compound & symmetry & system & method & remark & result \\
\hline
SrPdNiGa$_{5}$ & No. 44 & - & DFT (r2SCAN) & - & density of states within about 0.2 eV of the Fermi energy 0.271 states/eV per atom \\
ScPt & - & (110) thin film, ca. 14 Å thick & DFT (r2SCAN) & - & density of states within about 0.2 eV of the Fermi energy 0.573 states/eV per atom \\
SrRh$_{2}$Ga$_{2}$ & No. 139 & (100) face, slab thickness = 8.6 Å & SOGGA & - & density of states within about 0.2 eV of the Fermi energy 0.458 states/eV per atom \\
YTi$_{6}$Sn$_{4}$ & No. 166 & (10$\bar{1}$1) face, slab thickness = 4.8 Å & hybrid DFT (HSE06) & - & density of states within about 0.2 eV of the Fermi energy 0.674 states/eV per atom \\
TmAu$_{2}$ & No. 139 & - & TASK & - & density of states within about 0.2 eV of the Fermi energy 1.802 states/eV per atom; average v$_{F}$ 1.396 10⁵ m/s; spin polarization ratio near the Fermi energy -83.18 %; maximum site-projected spin moment 1.553 μB \\
CrTi2Te4 & C2/m & (110) surface, 7.2 Å film & TASK & - & density of states within about 0.2 eV of the Fermi energy 0.410 states/eV per atom; spin polarization ratio near the Fermi energy 100 %; maximum site-projected spin moment 3.962 μB \\
TaPtSe$_{3}$Te & No. 8 & 2D sheet, 1L & r²SCAN+SOC & - & density of states within about 0.2 eV of the Fermi energy 0.602 states/eV per atom \\
Ti$_{3}$Cu$_{2}$Al$_{4}$ & No. 12 & (010) face, slab thickness = 8.5 Å & BEEF-vdW & - & density of states within about 0.2 eV of the Fermi energy 0.820 states/eV per atom \\
CoPt & No. 129 & (001) face, slab thickness = 21.7 Å & DFT-LDA & - & density of states within about 0.2 eV of the Fermi energy 1.151 states/eV per atom; spin polarization ratio near the Fermi energy -42.76 %; maximum site-projected spin moment 1.780 μB \\
V$_{3}$PdCu & No. 107 & (110) face, slab thickness = 6.4 Å & r²SCAN+SOC & - & density of states within about 0.2 eV of the Fermi energy 0.999 states/eV per atom \\
TaCu & No. 129 & (001) face, slab thickness = 15.1 Å & r²SCAN+SOC & - & density of states within about 0.2 eV of the Fermi energy 1.009 states/eV per atom \\
BaAu$_{2}$GaSi & No. 129 & (100) face, slab thickness = 4.5 Å & hybrid DFT (HSE06) & doubtful & density of states within about 0.2 eV of the Fermi energy 0.298 states/eV per atom \\